Calculated properties

With HSE06 on r²SCAN+rVV10 geometries, we obtain for 2L-WSe2 on 1L-MoSe2 (AbA CaC AcA stacking, lettered from the bottom) (sites labeled bottom to top, uppercase for anions and lowercase for cations, strained to the same lattice parameter) (remark: not checked against measurements) a contribution of layer 2 from the bottom to the conduction band minimum of 0.00 % and a contribution of layer 3 from the bottom to the conduction band minimum of 0.00 %.
Calculations on 2L-WS2 on 1L-MoS2 (AbA CaC AcA stacking, lettered from the bottom) (sites labeled bottom to top, uppercase for anions and lowercase for cations, strained to the same lattice parameter) with rev-vdW-DF2 with spin-orbit coupling (remark: not checked against measurements) yield a contribution of layer 2 from the bottom to the conduction band minimum of 48 % and a contribution of layer 3 from the bottom to the conduction band minimum of 10 %.
Calculations on a 3-layer stack of α-In2Se3 (fourfold side down) in AbBcA BcCaB CaAbC stacking (site letters run upward through the stack, cations lowercase and anions uppercase) with r²SCAN+rVV10 (remark: not checked against measurements; rough, as the gap is nearly or fully closed) yield a contribution of layer 2 from the bottom to the conduction band minimum of 0.00 % and a contribution of layer 3 from the bottom to the conduction band minimum of 100 %.